DFT results

ScCsBrCl2 [Cmcm, no. 63]
functional: r2SCAN+rVV10
formation energy per atom: -2.2 eV per atom

ScBa2F7 [Immm, no. 71]
functional: DFT (r2SCAN)
formation energy per atom: -4.1 eV per atom

BeCs2GeSe4 [Fddd, no. 70]
functional: r2SCAN+rVV10
formation energy per atom: -1.0 eV per atom

Au4Mg3Y [Im-3m, no. 229], wavelength: 633, thickness: 10
functional: PBE, from the optical spectrum
intraband plasma frequency: 6.48 eV

SnIF [Ama2, no. 40]
functional: DFT (r2SCAN)
ρ: 4.83 g/cc
signed distance to the hull of all other phases (positive above): 45 meV per atom
E_coh: 3.23 eV per atom

RuSc2Li [Fm-3m, no. 225]
functional: DFT (r2SCAN)
volume per atom: 17 A^3/atom

CuScSi [P6_3/mmc, no. 194]
functional: DFT (r2SCAN)
ρ: 4.77 g/cc
signed distance to the hull of all other phases (positive above): 39 meV per atom
E_coh: 4.85 eV per atom
N(EF): 0.38 per eV per atom
expt.: CuScSi (TiNiSi type, Pnma): density 4.81 g/cm³ (X-ray density, X-ray diffraction)

CaY2Te2Se [Immm]
functional: r2SCAN+rVV10
formation energy per atom: -1.8 eV per atom